Calculated properties

| formula | symmetry | case | theory | closest Br-Ti contact [angstrom] | closest Br-Si contact [angstrom] | off-center displacement of Br from the vacancy at the nearest ideal Si site [angstrom] |
|---|---|---|---|---|---|---|
| Si3Ti5 | P63/mcm, no. 193 | one Br atom captured by the Si monovacancy, Br next to 9 Ti and 2 Si | r2SCAN | 2.58 | 3.15 | 0.09 |
| SiTi | Pnma, no. 62 | one Br atom captured by the Si monovacancy, Br next to 5 Ti and 2 Si | r2SCAN | 2.32 | 2.88 | 0.59 |